First-principles data

| compound | symmetry | system | theory | remark | result |
|---|---|---|---|---|---|
| gaseous MoFCl2 | - | name: dichlorofluoromolybdenum | CCSD(T)//ωB97X-D3(BJ) | not checked against measurements | vertical ionization energy 9.35 eV; adiabatic ionization energy 9.11 eV; vertical electron affinity 1.43 eV; adiabatic electron affinity 2.15 eV; anion vertical detachment energy 2.93 eV |
| hcp Cd | P63/mmc | r2SCAN structure | r2SCAN+SOC | - | ballistic conductance per area (across the (0001) plane) 0.569 ×10¹⁵ S/m²; ballistic conductance per area (across the (10-10) plane) 0.568 ×10¹⁵ S/m²; ballistic conductance per area (across the (11-20) plane) 0.611 ×10¹⁵ S/m²; ballistic conductance per area (across the (10-11) plane) 0.596 ×10¹⁵ S/m² |
| NTi | Fm3̄m | - | RPBE on rescaled r2SCAN geometries | not checked against measurements | bulk ballistic conductance per area at 300 K (along [100]) 1.10 ×10¹⁵ S/m² |
| the reaction SiCl2I2* → SiClI2* + Cl* on Si-terminated TiSi(210) (axes b < c < a) | - | - | harmonic transition-state theory on RPBE//rev-vdW-DF2 | it probably has a faster way to split; no saddle was found on the path | log10 of the backward rate constant in s⁻¹ (300 °C, per site at unit coverages) 4.0; log10 of the reaction probability per collision from the gas (300 °C) -0.7 |